Computed values

w-aluminum nitride, V_N, net charge +3 e; r2SCAN (remark: a lower structure may have been missed; this charge state may not be the stable one); radial distance r from the vacancy site to each of the 3 nearest Al atoms: 2.31 Å; distance from the vacancy site to the 4th closest Al atom: 2.63 Å
cubic aluminum arsenide, V_As, net charge +3 e; r2SCAN (remark: a lower structure may have been missed; this charge state may not be the stable one); radial distance r from the vacancy site to each of the 4 nearest Al atoms: 3.05 Å
zinc-blende AlP [F-43m], vacancy on P's site, charge +1; r2SCAN (remark: a lower structure may have been missed; this charge state may not be the stable one); radial distance r from the vacancy site to each of the 4 nearest Al atoms: 2.34 Å